DFT results

At the LDA level, a (110) film of ScAlN2 (about 8 Å thick ({100} on the underlying cubic axes), with Y for the outermost Sc) shows an electron affinity of 1.94 eV.
As measured, TiO2 (phase not stated) has an electron affinity of 4.1 eV. According to HSEsol, brookite TiO2(010) surface (13.9 Å film) has an electron affinity of 5.21 eV.
At the HSE06@PBE level, Al4PAs3(010) surface in #8 (8.0 Å film) shows an electron affinity of 3.96 eV.
At the HSEsol level, monoclinic Cu2GeS3(010) surface in #9 (16.7 Å film) shows an electron affinity of 4.36 eV.
As measured, HfO2 (phase not stated) has an electron affinity of 2.7 eV. At the rev-vdW-DF2 level, the (100) facet of HfO2 (hafnium oxide) in #137 (5.3 Å film) shows an electron affinity of 2.51 eV.
According to PBE+D3(BJ), a free-standing 2D crystal of 1T-PtSe2 in #164 (2 layers) has an electron affinity of 4.60 eV.
According to PBE, a free-standing 2D crystal of Sn2Ge6S3Se5 has an electron affinity of 3.67 eV.
Experimentally, the (110) surface of InP (F-43m) has an electron affinity of 4.38 eV (single crystal, (110) face, photoelectric threshold minus gap). At the PBE level, the (110) facet of InP (indium phosphide) (8.4 Å film) shows an electron affinity of 4.02 eV.
At the r2SCAN level, the (11-20) surface of Li2HCl in R-3m (5.0 Å film) shows an electron affinity of 1.34 eV.
According to PBE, the (11-20) surface of GaAlN2 in R3m (7.9 Å film) has an electron affinity of 3.79 eV.
At the PBEsol level, a (100)-oriented slab of SiO2 (about 8 Å thick) shows an electron affinity of 2.59 eV.
According to PBE+D3(BJ), thortveitite-type In2Si2O7(110) surface (5.2 Å film) has an electron affinity of 5.32 eV.
According to HSE06@PBE, the (001) facet of Na4ZnCdS4 (sodium zinc cadmium sulfide) in #23 (5.4 Å film) has an electron affinity of 2.38 eV.
According to LDA, Bi substituting for Ge in a sheet of GeTiO3 (1 in 6) (remark: doubtful) has an electron affinity of 3.34 eV.
At the PBE+D3(BJ) level, the (100) facet of K5Sr2As3 (potassium strontium arsenide) in #139 (10.8 Å film) shows an electron affinity of 1.58 eV.
At the LDA level, the (101) facet of TlGaTe2 (thallium gallium telluride) in #140 (5.3 Å film) shows an electron affinity of 4.43 eV.
According to PBEsol, the (11-20) facet of Ga3AlN4 (gallium aluminum nitride) in #156 (8.0 Å film) has an electron affinity of 3.89 eV.
Experimentally, ZrO2 (phase not stated) has an electron affinity of 2.5 eV. According to PBEsol, the (001) surface of anatase-type ZrO2 in I41/amd (8.0 Å film) has an electron affinity of 2.72 eV.
At the HSE06@PBE level, a free-standing 2D crystal of Sb2Se2Te in #160 (1 layer) (remark: doubtful) shows an electron affinity of 3.95 eV.
At the optB88-vdW level, a sheet of Ti2CO2 in I-4m2 (1 layer) shows an electron affinity of 5.98 eV.
According to PBEsol, delafossite CuInO2(11-20) surface (8.3 Å film) has an electron affinity of 4.33 eV.
In the lab, the (110) surface of AlSb (F-43m) shows an electron affinity of 3.65 eV (single crystal, (110) face, photoelectric threshold minus gap). At the PBE+D4 level, the (110) facet of AlSb (aluminum antimonide) (13.1 Å film) shows an electron affinity of 4.28 eV.
According to PW91, the (001) surface of LiAlO2 in P41212 (7.8 Å film) has an electron affinity of 2.54 eV.
Experiment gives Ta2O5 (phase not stated) an electron affinity of 3.3 eV. According to PBEsol, the (110) facet of Ta2O5 (tantalum oxide) in #65 (3.7 Å film) has an electron affinity of 3.96 eV.